Computed values

We ran r2SCAN+U+rVV10 on Br4 In1 Mn1 Na1 (P21/m) and found that its ΔH_f is -1.19 eV per atom.

We ran r2SCAN+rVV10 on Cl8 Pb1 Rb3 Tl3 (R-3m) and found that its ΔH_f is -1.66 eV per atom.

When Li1 Na4 O6 Re1 (C2/m) is calculated with r²SCAN, the ΔH_f is -1.94 eV per atom.

When B1 N1 Ni1 Y1 (P4/nmm) is calculated with r²SCAN, the ΔH_f is -1.21 eV per atom.

When Ag3Sn5P6 (I-43m) is calculated with r²SCAN, the ΔH_f is -0.04 eV per atom.

We ran r²SCAN on Ag1 Ba1 Mg1 Sr1 (Amm2) and found that its ΔH_f is -0.13 eV per atom.

When Ac2 Mg1 O6 Ru1 (Fm-3m) is calculated with r²SCAN, the ΔH_f is -2.86 eV per atom.

When Rb2NaNp3S8 (Pc) is calculated with r2SCAN+rVV10, the ΔH_f is -1.65 eV per atom.

When Mg3In5 (I4/mmm) is calculated with r²SCAN, the ΔH_f is -0.10 eV per atom.

When Mn1 Pd9 V2 (P4/mmm) is calculated with r²SCAN, the ΔH_f is -0.31 eV per atom.

When Ga3 Rh1 Sr2 (P63/mmc) is calculated with r²SCAN, the ΔH_f is -0.57 eV per atom.

We ran r²SCAN on Ca1 La5 N6 (C2/m) and found that its ΔH_f is -1.37 eV per atom.